Calculated properties

## AgCr2O4 (space group Fd-3m, #227)
DFT (r2SCAN) results
net magnetic moment: 0.71 μB/atom

## Cs2(N3)I (space group I4/mmm, #139)
r2SCAN+rVV10 results
net magnetic moment: 0.00 μB/atom